{"compound": "tetragonal Ta4Pt(100)", "space_group": "I4/m", "system": "3.5 Å thick layer", "method": "r2SCAN meta-GGA", "mean distance to the nearest neighbour [Å]": 2.670, "distance between the film's outermost nuclei [Å]": 2.376, "shortest distance between two atoms [Å]": 2.636}
{"compound": "orthorhombic Pd3Ag5", "space_group": "Cmmm", "system": "neutral Pd-on-Ag antisite (PdAg) (site 3 of 3), 32-site supercell", "method": "r2SCAN meta-GGA", "density of states within about 0.4 eV of the Fermi level [states/eV per atom]": 0.399}
{"compound": "monoclinic MnCl4", "space_group": "C2/c", "system": "neutral missing Mn atom (VMn), 30-site supercell", "method": "HSE06 hybrid DFT", "remark": "doubtful", "computed widest gap near the Fermi level [eV]": 0.739}
{"compound": "tetragonal Na3CrO4(100)", "space_group": "I-42m", "system": "5.0 Å thick layer", "method": "r2SCAN+rVV10", "ionization energy [eV]": 2.67}
{"compound": "FeAlF6", "space_group": "R-3", "system": "neutral Fe-on-Al antisite, 32-atom cell", "method": "DFT (PBEsol)", "net spin moment of the cell [μB]": 25, "largest spin moment on one atom [μB]": 4.077}
{"compound": "VNi6Si", "space_group": "P4/mmm", "system": "neutral V-on-Ni antisite (next to 8 Ni, 2 Si and 2 V), 32-atom cell, from the pure elements", "method": "PET-OMat-S (machine-learned potential)", "formation energy [eV]": 0.46}
{"compound": "orthorhombic Hg4ZnSe4Te", "space_group": "Imm2", "method": "Stillinger-Weber (force field)", "lowest optical phonon at the zone centre (negative if imaginary) [cm⁻¹]": 35.82}
{"compound": "cubic RuPdGa2", "space_group": "Fm-3m", "system": "Au replacing Ru (AuRu), 1 out of 8", "method": "DFT (PBEsol)", "substitution energy [eV]": 0.87}
{"compound": "tetragonal GdNbO4(001)", "space_group": "I41/a", "system": "8.3 Å thick layer", "method": "DFT (PBEsol)", "electron affinity [eV]": 4.09}
{"compound": "tetragonal Ta3Au2", "space_group": "I4/mmm", "method": "EAM (force field)", "remark": "doubtful: it relaxed to a cell whose proportions differ from the given one's by over 8%", "bulk modulus [GPa]": 159}
{"compound": "rhombohedral NbGaF6", "space_group": "R-3", "system": "neutral missing Ga atom (VGa), 32-site supercell", "method": "DFT (PBEsol)", "mean outward shift of the defect site's first shell of neighbours [Å]": -0.029, "largest shift of a host atom [Å]": 0.262}
{"compound": "orthorhombic SiO2", "space_group": "Cmc21", "method": "HSE06 hybrid DFT", "lattice constant a [Å]": 8.642, "lattice constant b [Å]": 10.29, "lattice constant c [Å]": 8.847}
{"compound": "tetragonal WRu5Al4", "space_group": "P4/mmm", "system": "neutral Ru-on-W antisite (RuW), 40-site supercell", "method": "r2SCAN meta-GGA", "density of states within about 0.4 eV of the Fermi level [states/eV per atom]": 0.658}
{"compound": "clinopyroxene MgGeO3", "space_group": "C2/c", "system": "S replacing O (SO) (site 2 of 3), 1 out of 24", "method": "HSE06 hybrid DFT", "substitution energy [eV]": 3.64}
{"compound": "orthorhombic CaThBr6", "space_group": "Pmma", "method": "r2SCAN+rVV10", "volume [Å³/atom]": 29.0}
{"compound": "HfZrMnFe", "space_group": "F-43m", "system": "neutral Zr vacancy, 32-atom cell, from the pure elements", "method": "DFT (PBEsol)", "formation energy [eV]": 4.63}